First-principles data

compound, system, theory, Bader net atomic charge (NAC) of La [e], total Bader charge on the ligands [e], Δz of the La atom (positive outward) [Å], minimum La-surface bond length [Å], number of remaining La–surface bonds
(0001) facet of LaF3, "top La atom (originally bonded to 9 F) carrying 3 Cl (the surface has 3 F fewer), surface area of 1.33 nm² per cell", r²SCAN+rVV10, 2.33, -2.22, 0.02, 2.42, 6